| Formula | Case | Method | Remark | Result |
|---|---|---|---|---|
| Zr_Ru in a-Ru50Zr50 | arithmetic mean over sites | RPBE on r²SCAN geometries | not checked against measurements; a learned potential made the glass; only 1 site gave a value; sites were chosen for an easy hop of the host's atom | migration barrier into a neighboring Ru vacancy 0.95 eV |
| Nb_Ru in a-Ru37Ta37N26 | arithmetic mean over sites | PBEsol on r²SCAN geometries | not checked against measurements; a learned potential made the glass; some hops end in hardly any well; only 1 site gave a value; sites were chosen for an easy hop of the host's atom | migration barrier into a neighboring Ru vacancy 1.11 eV; Q − Q_self for the vacancy hop, with Ru as the self-diffusing atom (barrier difference less binding) -0.76 eV |